| Formula | Space group | Case | Functional | Result |
|---|---|---|---|---|
| Ga2AlPSb2 | P3m1 | -1% biaxial strain in the (10-10) plane | DFT (r2SCAN) | mean atomic volume 26 Å^3/atom |
| MgRuAl | Pmmm | - | DFT (r2SCAN) | magnetic moment 0.1 μB per atom |
| Mo2RhCu | Pmmm | - | hybrid DFT (HSE06) | electronic DOS in a window of about ±0.2 eV centered on the Fermi energy 0.537 states/eV per atom; average band velocity magnitude at EF 5.362 10⁵ m/s |
| CuAu-I-type MnNi | - | - | LDA+SOC | electronic DOS in a window of about ±0.4 eV centered on the Fermi energy 1.091 states/eV per atom; maximum local spin moment 2.897 μ_B; largest magnitude of the atomic orbital moment μL 0.016 μ_B |